Within transition-state theory on r2SCAN+rVV10, the reaction HfCp(NMe2)3 → C11H22HfN3* + H* (by C-H scission; HfCp(NMe2)3 = (cyclopentadienyl)tris(dimethylamido)hafnium) at a full inhibitor layer of HCOOH (bound by HCOOH → CHO2* + ½ H2; 7.4 per nm²), less one molecule per cell, on bare W(110) (1.48 nm² cell, gas at 10 Pa) (remark: not checked against measurements; a product has no bond to the surface, and might desorb; with estimated vibrations) is found to have a log10(k_−1/s⁻¹) for the reverse step at 250 °C of 10.5.

Within transition-state theory on rev-vdW-DF2//r2SCAN+rVV10, the reaction Hf(NMe2)4 → C8H23HfN4* + H* (by C-H scission; Hf(NMe2)4 = tetrakis(dimethylamido)hafnium) at a full inhibitor layer of 2,2,6,6-tetramethyl-3,5-heptanedione (enol) (bound by Hthd → C11H19O2* + ½ H2; 1.9 per nm²) on Ru(0001) (clean surface) (1.57 nm² cell, gas at 10 Pa) (remark: not checked against measurements; a product has no bond to the surface, and might desorb; with estimated vibrations) is found to have a log10(k_−1/s⁻¹) for the reverse step at 250 °C of 9.0.

The reaction Mo(PhEt)2 → C16H19Mo* + H* (by C-H scission, on the surface's metal atoms; Mo(PhEt)2 = bis(ethylbenzene)molybdenum) on bare TiN(100) (1.16 nm² cell, gas at 10 Pa) was studied in transition-state theory on optB88-vdW//r2SCAN+rVV10 (remark: r2SCAN+rVV10 missed its lab check on sticking probabilities; a structure isn't fully relaxed; crowded by its periodic images), where its log10(k_−1/s⁻¹) for the reverse step at 250 °C equals 11.0 and its log10 of the reaction probability at 250 °C equals -4.0.